Formula & Space group & Case & Functional & Remark & Result \\
\hline
VMn2Hf & Fm-3m & - & BLYP & doubtful & net magnetic moment μ 0.13 μB per atom \\
Al4SbAs3 & P-43m, #215 & (001) plane strained biaxially by +0.75% & DFT (r2SCAN) & - & strain-induced change in total energy 0.930 meV atom⁻¹; mean in-plane normal stress in the tension-positive convention 0.806 GPa \\
Be2CaCS & P3m1, #156 & - & DFT-PBE & - & static dielectric constant ε_0 14.6 \\
Al2B2N3Sb & P3m1, #156 & under 15 GPa & DFT-PBEsol & - & volume 10.2 Å³/atom \\